Simulation summary

formula, symmetry, theory, remark, formation energy [eV per atom], lab value
WMoSSe3, "P3m1, no. 156", DFT (LDA), doubtful: it includes the strain energy of another functional's geometry, -0.8, -
ZrTi4V2N7, "R3m, no. 160", DFT-r2SCAN, doubtful: it includes the strain energy of another functional's geometry, -1.7, -
Ga4AlPAs4, "R3m, no. 160", DFT-r2SCAN, doubtful: it includes the strain energy of another functional's geometry, -0.5, -
V2O5 (vanadium pentoxide), "I4/mmm, no. 139", RPBE, -, -2.1, "V2O5 (Pmmn): formation enthalpy = -1550 kJ/mol, or -2.29 eV/atom"
TaNb2P3, "P2/m, no. 10", DFT-r2SCAN, -, -0.6, -
BaCaTi2O6, "P4/mmm, no. 123", DFT-r2SCAN, -, -3.4, -
IrAl3, "P63/mmc, no. 194", DFT-PBE, -, -0.7, -
SrPd2Ga2, "I4/mmm, no. 139", DFT (LDA), doubtful: it relaxed to a cell whose proportions differ from the given one's by over 8%, -0.7, -
Cd6S5Se, "P3m1, no. 156", DFT-r2SCAN, doubtful: it includes the strain energy of another functional's geometry, -0.8, -
Sc2AlGaO6, "R3, no. 146", MACE-MPA-0 (machine-learned potential), -, -3.1, -
BiAs (bismuth arsenide), "R3m, no. 160", r²SCAN+D3(BJ), doubtful: it includes the strain energy of another functional's geometry, 0.0, -
Ga2NAs, "P3m1, no. 156", DFT-PBE, -, -0.1, -
GaCN2, "P63/mmc, no. 194", rev-vdW-DF2, doubtful: it includes the strain energy of another functional's geometry, 0.1, -
ordered ZrIn1.5Al1.5, "P-4m2, no. 115", PET-OMAD-S (machine-learned potential), -, -0.3, -
ScBiFe2O6, "R3, no. 146", DFT-PBEsol, -, -1.8, -
InGa2SbAs2, "P3m1, no. 156", MACE-MPA-0 (machine-learned potential), -, -0.2, -
GeSb2S4, "I-4m2, no. 119", rev-vdW-DF2, -, -0.3, -
GdZnTl, "P63/mmc, no. 194", MACE-MPA-0 (machine-learned potential), -, -0.3, -
Hf4C3N, "Pm-3m, no. 221", DFT-r2SCAN, -, -1.4, -
B2 TaRu, Pm-3m, PET-OMAD-S (machine-learned potential), -, -0.3, -
GeGa2Te4, "I-4m2, no. 119", LAK, doubtful: it includes the strain energy of another functional's geometry, 0.1, -
ordered Ga0.5Al0.5P, "Pmn21, no. 31", SevenNet-l3i5 (machine-learned potential), -, -0.5, -
rutile HfO2, P42/mnm, rVV10, doubtful: it includes the strain energy of another functional's geometry, -3.7, "HfO2 (monoclinic, P21/c): formation enthalpy = -1144.7 kJ/mol, or -3.9547 eV/atom (298 K)"
Ta3Nb2VN6, "P3, no. 143", DFT (LDA), doubtful: it includes the strain energy of another functional's geometry, -1.8, -
CoAgCu2, "P2, no. 3", MACE-MPA-0 (machine-learned potential), -, 0.3, -
AlB2-type ZrB2, P6/mmm, DFT-r2SCAN, -, -1.1, formation enthalpy = -326.6 kJ/mol (AlB2 type (C32))
K2TaNbO6, "P4mm, no. 99", SevenNet-l3i5+D3(BJ) (machine-learned potential), -, -2.6, -
YLi2B2C, I4/mmm, DFT-PBEsol, -, -0.2, -
Sn2SSe, Pmm2, MS2, doubtful: it includes the strain energy of another functional's geometry, -0.4, -
TaSiGe2, "P3m1, no. 156", DFT-PBE, -, 0.6, -
ordered Cu3Sn0.5Ge0.5, "Pmm2, no. 25", DFT-PBEsol, -, 0.0, -
Ca2HfO4, "Pbam, no. 55", MACE-MPA-0 (machine-learned potential), -, -3.4, -